Computed values

According to PET-OMat-S (machine-learned potential), MoCrC2Te2 in P2/m, monoclinic (remark: without LO-TO splitting) has a highest optical phonon frequency at Γ of 694 cm⁻¹.